DFT results

one Cl2 molecule on free-standing monolayer h-BN with a ten-atom hole (two fused rings) whose 8 rim atoms each carry one H (at the permeation transition state, relaxed defect with two inequivalent sides, one labeled upper) was studied in r2SCAN+rVV10 (remark: the molecule can also react with the sheet), where its height of its centre of mass above the sheet's mid-plane equals -1.11 Å, its lateral distance of the center of mass from the defect center equals 0.79 Å, its acute angle between the molecule's axis and the sheet's normal equals 34 degrees, its Bader charge of the molecule equals 0.00 e, its minimum Cl(molecule)–H(membrane) separation equals 2.53 Å and its minimum Cl(molecule)–N(membrane) separation equals 3.24 Å.

Within r2SCAN+rVV10, one H2 molecule on free-standing monolayer 1H-WS2 with one S vacancy in the upper face (dissociated and chemisorbed) (remark: one such state, which may not be the lowest) is found to have a height of its centre of mass above the sheet's mid-plane of 1.18 Å, a lateral distance of the center of mass from the defect center of 0.01 Å, a Bader charge of the molecule's atoms together of -0.61 e, a minimum H(molecule)–W(membrane) separation of 1.68 Å, a H-H distance between the molecule's formerly bonded atoms of 1.752 Å and a maximum atomic displacement in the sheet of 0.17 Å.